Computed values

non-crystalline InGaZnO$_4$, O atom (neighbours Ga at 1.82 Å (which has 4 O), Zn at 1.91 Å (4 O), In at 2.27 Å (6 O); 1.47 Å from the defect) at an O vacancy (charge +2; the missing O was bonded to 1 In and 2 Ga; nearest metals Ga at 1.9 Å, Ga at 2.2 Å, In at 2.3 Å, Zn at 2.8 Å and Zn at 2.9 Å) | r²SCAN with half a core hole (remark: such values missed their lab check; a learned potential made the glass) | ΔE$_{onset}$ (O K-edge XAS, relative to the same atom without the defect): 0.06 eV | O K-edge absorption centroid shift relative to the same atom without the defect: -0.29 eV